Calculated properties

r2SCAN+D3(BJ) run on CaCuAuSn2 [P2/c], superlattice with a 2 + 2 repeat finished: calculated bandgap energy = 0.00 eV
HSE06 run on PdPtAuZn [P4/mmm], superlattice with a 1 + 1 repeat finished: single-crystal elastic constant C33 = 202.6 GPa, single-crystal elastic constant C44 = 78.15 GPa, Poisson's ratio (Hill) = 0.372, longitudinal sound velocity vl (polycrystalline) = 3.919 km/s, polycrystalline transverse sound velocity = 1.768 km/s, Debye temperature (elastic) = 238.7 K
LDA run on SnCdTe2 [P6_3mc] finished: atomic volume = 34.2 Å^3/atom
r²SCAN run on IrGe [Pnma] finished: mean density of states in a window of roughly ±0.4 eV centred on EF = 0.484 states/eV per atom
MACE-MPA-0 (machine-learned potential) run on HfPdNiGa [F-43m] finished: formation energy = -0.61 eV/atom
MACE-MPA-0 (machine-learned potential) run on SnPbSb2O4ICl [Cm], 2 + 2 superlattice finished: atomic volume = 21.4 Å^3/atom
HSE06 run on CoNiSi2 [P2_1/m], superlattice with a 2 + 2 repeat finished: mean density of states in a window of roughly ±0.4 eV centred on EF = 0.135 states/eV per atom, degree of spin polarisation around EF = -11.92 %, maximum site-projected spin moment = 0.829 μB
r²SCAN run on Cr2C [I4/mcm] finished: formation energy = 0.19 eV/atom
r²SCAN run on CsRb2Au3As2 [R-3m] (remark: doubtful) finished: electron effective mass = 0.35 m_0
HSE12s run on Mn2SSe2, two-dimensional crystal, bilayer, parallel stacking, Se over Se finished: calculated bandgap energy = 0.00 eV
LDA run on LaFI2, two-dimensional crystal, bilayer, 180° twist, I on top of F finished: calculated minimum direct energy gap = 2.770 eV
PBEsol run on LaYOs4 [Pmma], superlattice with a 2 + 2 repeat finished: average distance from La to its 16 nearest neighbors = 3.208 Å